Within DFT-r2SCAN, Ac4FeOS6 [Cm, #8] is found to have a net magnetic moment μ of 0.00 μB per atom. SrNi3 [Cmcm, #63] was studied in DFT-r2SCAN, where its net magnetic moment μ equals 0.00 μB per atom. Within DFT-r2SCAN, Zr3Fe7ZnAl [R3m] is found to have a net magnetic moment μ of 0.00 μB per atom. Within r2SCAN+U+rVV10, CeFeCl6 [C2/m, #12] is found to have a net magnetic moment μ of 0.00 μB per atom. Within r2SCAN+rVV10, Am(NO3)(SO4)·3H2O [P21/m, #11] is found to have a net magnetic moment μ of 0.32 μB per atom. Within DFT-r2SCAN, MoNi3Pt4 [I4/mmm, #139] is found to have a net magnetic moment μ of 0.00 μB per atom. Within r2SCAN+rVV10, Cs3Cr2Se4 [C2/c] is found to have a net magnetic moment μ of 0.78 μB per atom. Within DFT-r2SCAN, Sr2CuCoN2 [Pmmm, #47] is found to have a net magnetic moment μ of 0.00 μB per atom. Within DFT-r2SCAN, PbRuTeO6 [P312, #149] is found to have a net magnetic moment μ of 0.00 μB per atom. Within r2SCAN+U, Ba3Mn2Ge4O14 [C2, #5] is found to have a net magnetic moment μ of 0.35 μB per atom. Hf5Zr2Co2Pd [P4/mbm, #127] was studied in DFT-r2SCAN, where its net magnetic moment μ equals 0.00 μB per atom. Ag3CrSe4 [P-43m, #215] was studied in r2SCAN+rVV10, where its net magnetic moment μ equals 0.15 μB per atom. V6CoIr5 [C2/m, #12] was studied in DFT-r2SCAN, where its net magnetic moment μ equals 0.17 μB per atom. Within r2SCAN+U, zinc-blende cobalt monoxide is found to have a net magnetic moment μ of 0.00 μB per atom. Within DFT-r2SCAN, cubanite (CuFe2S3) is found to have a net magnetic moment μ of 0.00 μB per atom. MnNi14Ga [Amm2] was studied in DFT-r2SCAN, where its net magnetic moment μ equals 0.81 μB per atom. Within r2SCAN+U+rVV10, C4H20Cl4CoN2O4 [P-1] is found to have a net magnetic moment μ of 0.09 μB per atom. Ba2CaAuO6 [Fm-3m] was studied in DFT-r2SCAN, where its net magnetic moment μ equals 0.10 μB per atom. Ag3HgBr2F6 [C2/m, #12] was studied in DFT-r2SCAN, where its net magnetic moment μ equals 0.00 μB per atom. Within r2SCAN+U, FeAm2SbO7 [Imma, #74] is found to have a net magnetic moment μ of 1.09 μB per atom. Within DFT-r2SCAN, Ti3Fe4Ge2Si2 [Immm] is found to have a net magnetic moment μ of 0.69 μB per atom. Within DFT-r2SCAN, Hf3VRh2 [P4/mmm] is found to have a net magnetic moment μ of 0.00 μB per atom. VWPt4 [P4/mmm] was studied in DFT-r2SCAN, where its net magnetic moment μ equals 0.00 μB per atom. Within DFT-r2SCAN, Ta2WMn [Fm-3m, #225] is found to have a net magnetic moment μ of 0.17 μB per atom.